Computed values

crystal  symmetry  system  method  result
WMoS4  P-3m1  +1.5% biaxial strain in the (0001) plane  PBE+D3(BJ)  cell parameter a 3.198 angstrom; cell length c 24.07 angstrom; density ρ 6.356 g/cm^3; average nearest-neighbor distance 2.414 angstrom; d_min(W–first shell) 2.417 angstrom; distance from W to its farthest first-shell neighbor 2.417 angstrom
Ti7NiSi8  Pm  +1.2% biaxial strain in the (001) plane  r²SCAN  cell parameter a 6.451 angstrom; b lattice parameter 3.678 angstrom; cell length c 9.863 angstrom; density ρ 4.391 g/cm^3; average nearest-neighbor distance 2.464 angstrom; d_min(Ti–first shell) 2.489 angstrom